First-principles data

Task: estimate the HSE06 ΔSCF on r2SCAN+rVV10 geometries result for a surface In atom (bonded to 5 O, and to F of the adsorbate; 0.9 Å below the adsorbate-free surface's top heavy atom) beside reacted WF6 (split into F5W (on In and O) and F (on In)) on bare bixbyite In2O3(111) (coverage 0.56 per nm²) (remark: its lab check passed, but had no case like this; its calibration, in a metal, may not carry over; other products may be lower).
Answer: In 3d5/2 core-level binding energy (CLBE, from the surface's pre-adsorption vacuum level, aligned to one measured peak) 449.27 eV